| crystal | system | functional | remark | EB of occupied level 7 (numbered from the HOMO, degenerate levels grouped) [eV] | EB of occupied level 8 (numbered from the HOMO, degenerate levels grouped) [eV] |
|---|---|---|---|---|---|
| gaseous Mo(NH3) | name: amminemolybdenum | G0W0@ωB97X-D3(BJ)//ωB97X-D3(BJ) | not checked against measurements; a ground state's spin is unsure | 17.7 | 28.8 |